First-principles data

Within SevenNet-l3i5 (machine-learned potential), rhombohedral In3Ga2P2Sb3 (space group R3m) (+1% uniaxial strain along [0001]) is found to have an energy relative to the unstrained cell of 0.561 meV/atom and a uniaxial stress, positive in tension of 0.608 GPa.
Within HSE06, orthorhombic AcAg2BS4 (space group I222) (-3.6% uniaxial strain along [100]) (remark: doubtful) is found to have an energy relative to the unstrained cell of 6.583 meV/atom and a uniaxial stress, positive in tension of -2.841 GPa.
rhombohedral Li2TaBiO6 (space group R3) (+1.5% biaxial strain in the (0001) plane, other dimensions held) was studied in r2SCAN+rVV10, where its energy relative to the unstrained cell equals 4.252 meV/atom and its mean in-plane stress, positive in tension equals 4.045 GPa.
rhombohedral Cd4SSeTe2 (space group R3m) (-1% biaxial strain in the (0001) plane) was studied in GGA-PBEsol, where its energy relative to the unstrained cell equals 1.478 meV/atom and its mean in-plane stress, positive in tension equals -0.790 GPa.